DFT results

Task: estimate the HSE06-D3//r2SCAN+rVV10 result for WOCl4 on the bare p(2×2)-reconstructed Si(100) surface with buckled dimers (coverage 0.85 per nm², reacted: split into WOCl2 (on Si) and 2 × Cl (on Si), 2 W-Cl bonds opened) (remark: the same calculation in r2SCAN+rVV10 missed its lab check; other products may be lower).
Answer: adsorption energy of the reacted state relative to the gas-phase molecule (negative if exothermic) -4.80 eV